DFT-r2SCAN gives the (0 1 0) double perovskite La<sub>2</sub>CoMnO<sub>6</sub> surface in P2<sub>1</sub>/c, No. 14 (10.8 Å film) a surface energy of 1.35 J m-2.

PET-OMat-S (machine-learned potential) gives the (0 0 1) Ba<sub>5</sub>P<sub>4</sub> surface in Cmce, No. 64 (8.3 Å film) a surface energy of 0.33 J m-2.

DFT-r2SCAN predicts that the (11-20) La<sub>2</sub>YSc surface in R3m, No. 160 (3.5 Å film) has a surface energy of 1.01 J m-2.

DFT-PBEsol gives the (0 0 1) FeCo<sub>3</sub>Ge surface in Cmcm, No. 63 (4.0 Å film) a surface energy of 2.12 J m-2.

DFT-r2SCAN predicts that the (101) surface of Ru2IrSi3 in P4/mmm (5.6 Å film) has a surface energy of 1.86 J m-2.

vdW-DF3-opt1 predicts that the (0001) surface of Y4Zr3O12 in R-3 (8.8 Å film) (remark: doubtful: it includes the strain energy of another functional's geometry) has a surface energy of 1.09 J m-2.

DFT-PBEsol gives the (110) surface of RaTe in Fm-3m (12.6 Å film) a surface energy of 0.53 J m-2.

PET-OMat-S (machine-learned potential) predicts that the (0 0 1) ScTiSi surface in P4/nmm, No. 129 (21.5 Å film) has a surface energy of 0.81 J m-2.

DFT-PBEsol predicts that the (1 0 1) ZrTa<sub>2</sub>Al<sub>4</sub> surface in I4/mmm, No. 139 (8.4 Å film) has a surface energy of 2.11 J m-2.

DFT-r2SCAN gives the (100) surface of Ba2Ca2SbBiS in I4mm (7.8 Å film) a surface energy of 0.72 J m-2.

DFT-HSE06 predicts that the (0001) Ag<sub>3</sub>ZnIn<sub>3</sub> surface in P6<sub>3</sub>/mmc, No. 194 (4.5 Å film) (remark: doubtful: it includes the strain energy of another functional's geometry) has a surface energy of 0.67 J m-2.

PET-OMat-S (machine-learned potential) predicts that the (100) surface of CaPtAl in Pnma (14.2 Å film) has a surface energy of 1.10 J m-2.